Formula, System, Functional, Remark, Excess specific resistance relative to the clean boundary [fΩ m²], Specific resistance [fΩ m²], "⟨R⟩, average electron reflection probability [%]", Landauer G/A [×10¹⁵ S/m²]
W at the Σ7(321)[-111] symmetric tilt GB in fcc Ir, "substituted for Ir, areal solute concentration 3.62 atoms/nm²", LAK + Landauer transport, the same calculation in r2SCAN missed its lab check on pure metals' clean boundaries; the solute hardly binds there; the solute's site lies off the boundary plane; may not be converged, 0.21, 1.03, 67.0, 0.6525
bcc W Σ17(530)/[001] symmetric tilt GB with F solute atoms, "substituted for W, areal solute concentration 3.42 atoms/nm²", PBEsol with spin–orbit coupling + Landauer transport, the same calculation in r2SCAN missed its lab check on pure metals' clean boundaries; the solute changed the boundary's structure; may not be converged, -0.080, 1.54, 54.7, 0.3546